First-principles data

Formula  Space group  System  Method  Remark  Result
N6 Ru1 W5  P-6m2  -  r2SCAN meta-GGA  -  atomic volume 10.2 Å3/atom
Pb1 Sb4 Sn1 Zn2  I-4  -  r2SCAN+SOC  -  atomic volume 32.2 Å3/atom
V3Au2  I4/mmm  -  rev-vdW-DF2  doubtful: it includes the strain energy of another functional's geometry  heat of formation -0.11 eV per atom
Ti2Pd2NiCuZn2  P-4m2  -  HSE06 hybrid DFT  -  calculated Eg 0.00 eV
ZrTiZn  P4/nmm  on the lattice of ZrTiCu  r2SCAN meta-GGA  -  ρλ product along [001] 20.05 10⁻¹⁶ Ω m²
Ga4 N3 P1  P3m1  -  DFT (PBEsol)  -  heat of formation -0.35 eV per atom
WMo3S6Te2  P3m1  +2.4% biaxial strain in the (0001) plane, other dimensions held  rVV10  without LO-TO splitting  highest phonon wavenumber at q = 0 (without LO–TO splitting) 414 cm⁻¹
H1 La1 O1  F-43m  -  HSE06 hybrid DFT  -  heat of formation -2.31 eV per atom
Mg2 S5 Zn3  I-4m2  in the Mg2Zn3Se5 lattice  r2SCAN meta-GGA  -  static relative permittivity 10.0
Al1 Ba1 Ga1 Te4  P4/nbm  -  DD-r2SCANH+SOC  -  calculated smallest direct gap 1.883 eV
Al1 Co4 Nb1  F-43m  -  MACE-MPA-0 (machine-learned potential)  without LO-TO splitting  highest phonon wavenumber at q = 0 (without LO–TO splitting) 339 cm⁻¹
Al2 Ga3 In1 N6  P1  -  DFT (PBEsol)  -  directional harmonic mean hole mass ⟨1/mh*⟩⁻¹ 0.580 m_0; VRH shear modulus G 98.99 GPa; polycrystalline Young's modulus (Hill) 251.5 GPa; highest Γ-point phonon frequency of the simulation cell 721.8 cm⁻¹; mixing energy relative to InGa5N6 and InAl5N6 in the P31m structure -0.425 meV/atom; Hill-averaged Poisson ratio 0.271
Cs3TaO2S2  Imm2  -  PBE0-1/3  -  calculated Eg 5.32 eV
As1 F4 K1  C2  -  AFQMC  -  cohesive energy (E_coh) 3.731 eV per atom
Ag1 Ba1 O2  Cmmm  -  MACE-MPA-0 (machine-learned potential)  -  heat of formation -1.44 eV per atom
Zr3S4Se2  C2/m  -  DFT-LDA  -  calculated Eg 0.43 eV